Formula, Space group, Theory, Remark, max-to-min anisotropy ratio of the phonon thermal conductivity at 600 K from r²SCAN BTE calculations, Smallest eigenvalue of the κL tensor at 600 K (r2SCAN-BTE) [W m-1 K-1], Orientationally averaged κ_lat at 600 K from r2SCAN [W m-1 K-1]
cubic Zr3Al2O, P4_132, Boltzmann equation in r²SCAN, "without scattering by electrons; metallic, and in good metals electrons carry most of the heat; the lattice part leaves out scattering by electrons, so may be too high", 1.00, 4.80, 4.8